DFT results

We ran GGA-PBEsol on a germanium-on-niobium substitution in cation-ordered rock-salt Li3NbO4 (sublattice concentration 1/4) and found that its substitution energy is 6.07 eV. We ran PET-OMat-S (machine-learned potential) on a ruthenium-on-gallium substitution in zinc-blende GaP (sublattice concentration 1/27) and found that its substitution energy is 1.92 eV. We ran BEEF-vdW on a bismuth-on-mercury substitution (site 2 of 2) in Hg2Zn4S3Se3 [P3m1] (sublattice concentration 1/8) and found that its substitution energy is 0.52 eV. When a silver-on-rhodium substitution (4-fold site) in La2Rh3CuAl4 intermetallic [P-4m2] (sublattice concentration 1/12) is calculated with SevenNet-l3i5 (machine-learned potential), the substitution energy is 1.18 eV. We ran MACE-MPA-0 (machine-learned potential) on a barium-on-strontium substitution in strontium calcium selenide Sr3CaSe4 [Pm-3m] (sublattice concentration 1/12) and found that its substitution energy is 0.29 eV. When a cobalt-on-palladium substitution in PdSn5 intermetallic [Fmmm] (sublattice concentration 1/4) is calculated with PET-OMat-S (machine-learned potential), the substitution energy is 1.11 eV. We ran GGA-PBEsol on Bi substituting for Y (8-fold site) in Y5Ge3 [P63/mcm] (1 in 20) and found that its substitution energy is 1.53 eV. We ran mBEEF on a strontium-on-lanthanum substitution (next to 3 As and 3 Se) in La8As4PSe3 [R-3m] (sublattice concentration 1/16) (remark: doubtful: it includes the strain energy of another functional's geometry) and found that its substitution energy is 0.22 eV.